{"compound": "AgCu3", "space_group": "P4/mmm", "system": "(110) surface, 7.6 Å film", "method": "MACE-MPA-0 (machine-learned potential)", "surface energy per unit area [J m⁻²]": 1.10}
{"compound": "monoclinic InPS₂Se₂", "space_group": "C2", "system": "(100) facet, 14.7 Å film", "method": "DFT-LDA", "remark": "doubtful: it includes the strain energy of another functional's geometry", "surface energy per unit area [J m⁻²]": 0.39}
{"compound": "orthorhombic CaMg₂Ti₂O₇", "space_group": "Imm2", "system": "lanthanum replacing calcium (La_Ca), 1 in 4", "method": "r²SCAN", "net μ_spin per cell [Bohr magnetons]": 1, "maximum local spin moment [Bohr magnetons]": 0.105}
{"compound": "triclinic Ta₂Mo₂C₃", "space_group": "P1̄", "method": "r²SCAN", "cell length a [angstrom]": 3.096, "b-axis lattice constant [angstrom]": 5.355, "c lattice constant [angstrom]": 5.368}
{"compound": "monoclinic Ca₂LaYGa₄SiGe₃", "space_group": "Cm", "method": "r²SCAN", "mass density [g/cc]": 5.138, "mean NN distance [angstrom]": 2.659, "cell length a [angstrom]": 19.62, "b-axis lattice constant [angstrom]": 4.127, "c lattice constant [angstrom]": 7.127, "conventional unit cell angle β [degrees]": 111.1}
{"compound": "trigonal TlHgInCl₆", "space_group": "P312", "system": "neutral interstitial lithium (Liᵢ), 27-atom cell, from the pure elements", "method": "HSE", "remark": "doubtful: it includes the strain energy of another functional's geometry", "formation enthalpy [eV]": -0.99}
{"compound": "orthorhombic ordered Cd₁.₅Zn₀.₅SnO₄", "space_group": "Imm2", "system": "neutral zinc on the cadmium site (Zn_Cd) (4-fold site), 28-atom cell", "method": "DD-r²SCANH", "calculated largest energy gap near the Fermi level [eV]": 2.912, "calculated highest occupied to lowest unoccupied eigenvalue gap [eV]": 2.912}
{"compound": "tetragonal Fe₆Co₃Pt₂Ni", "space_group": "P4mm", "method": "r²SCAN", "remark": "doubtful: it relaxed to a cell whose proportions differ from the given one's by over 8%", "formation energy [eV/atom]": -0.20}